DFT results

TaMn4Au [F-43m] | HSE06 (remark: doubtful) | bulk modulus B0 94 GPa